{"formula": "Mg3Pt4In", "sg": "I4/mmm", "xc": "DFT-r2SCAN", "plasma frequency [eV]": 6.67, "rms electron group velocity at E_F [×10⁵ m/s]": 11.9, "bulk resistivity × electron mean free path [×10⁻¹⁶ Ω m²]": 13.6, "ħω_p,min [eV]": 5.87, "largest principal plasma frequency [eV]": 8.04, "electrical resistivity times electron mean free path (ρ·λ) for transport along the best axis [×10⁻¹⁶ Ω m²]": 9.38}
{"formula": "monoclinic La4SiSbS2", "sg": "#10", "xc": "r²SCAN+rVV10", "plasma frequency [eV]": 3.17, "rms electron group velocity at E_F [×10⁵ m/s]": 6.21, "bulk resistivity × electron mean free path [×10⁻¹⁶ Ω m²]": 30.5, "ħω_p,min [eV]": 3.08, "largest principal plasma frequency [eV]": 3.25, "electrical resistivity times electron mean free path (ρ·λ) for transport along the best axis [×10⁻¹⁶ Ω m²]": 29.0}
{"formula": "orthorhombic In2ZnPt2PdZr3", "sg": "#38", "xc": "DFT-r2SCAN", "plasma frequency [eV]": 3.04, "rms electron group velocity at E_F [×10⁵ m/s]": 4.91, "bulk resistivity × electron mean free path [×10⁻¹⁶ Ω m²]": 28.6, "ħω_p,min [eV]": 0.93, "largest principal plasma frequency [eV]": 5.07, "electrical resistivity times electron mean free path (ρ·λ) for transport along the best axis [×10⁻¹⁶ Ω m²]": 10.7}
{"formula": "Sc2RuRh", "sg": "P4/mmm", "xc": "DFT-r2SCAN", "plasma frequency [eV]": 5.88, "rms electron group velocity at E_F [×10⁵ m/s]": 6.59, "bulk resistivity × electron mean free path [×10⁻¹⁶ Ω m²]": 10.1, "ħω_p,min [eV]": 5.81, "largest principal plasma frequency [eV]": 6.03, "electrical resistivity times electron mean free path (ρ·λ) for transport along the best axis [×10⁻¹⁶ Ω m²]": 10.0}
{"formula": "Ta2NbMn3", "sg": "P4/mmm", "xc": "DFT-r2SCAN", "plasma frequency [eV]": 4.54, "rms electron group velocity at E_F [×10⁵ m/s]": 6.70, "bulk resistivity × electron mean free path [×10⁻¹⁶ Ω m²]": 16.4, "ħω_p,min [eV]": 4.48, "largest principal plasma frequency [eV]": 4.64, "electrical resistivity times electron mean free path (ρ·λ) for transport along the best axis [×10⁻¹⁶ Ω m²]": 15.4}
{"formula": "rhombohedral Cu15Pd2Sr2", "sg": "#166", "xc": "DFT-r2SCAN", "plasma frequency [eV]": 4.91, "rms electron group velocity at E_F [×10⁵ m/s]": 6.54, "bulk resistivity × electron mean free path [×10⁻¹⁶ Ω m²]": 14.0, "ħω_p,min [eV]": 4.59, "largest principal plasma frequency [eV]": 5.48, "electrical resistivity times electron mean free path (ρ·λ) for transport along the best axis [×10⁻¹⁶ Ω m²]": 11.7}
{"formula": "monoclinic Y6C2OS3", "sg": "#12", "xc": "DFT-r2SCAN", "plasma frequency [eV]": 4.09, "rms electron group velocity at E_F [×10⁵ m/s]": 6.74, "bulk resistivity × electron mean free path [×10⁻¹⁶ Ω m²]": 20.4, "ħω_p,min [eV]": 3.82, "largest principal plasma frequency [eV]": 4.25, "electrical resistivity times electron mean free path (ρ·λ) for transport along the best axis [×10⁻¹⁶ Ω m²]": 18.9}
{"formula": "orthorhombic In4RhNiSc2", "sg": "#38", "xc": "DFT-r2SCAN", "plasma frequency [eV]": 3.84, "rms electron group velocity at E_F [×10⁵ m/s]": 4.53, "bulk resistivity × electron mean free path [×10⁻¹⁶ Ω m²]": 16.0, "ħω_p,min [eV]": 3.34, "largest principal plasma frequency [eV]": 4.32, "electrical resistivity times electron mean free path (ρ·λ) for transport along the best axis [×10⁻¹⁶ Ω m²]": 13.4}